Co(CH2CCH2)(CO)2* dissociation into Co(CO)2* and CH2CCH2* on Co(0001) was studied in r2SCAN+rVV10//rev-vdW-DF2 (remark: this method puts whole depositions too far uphill; its magnetic state may differ from rev-vdW-DF2's; the program warned about an electronic state), where its ΔE_rxn (species adsorbed separately) equals 0.21 eV.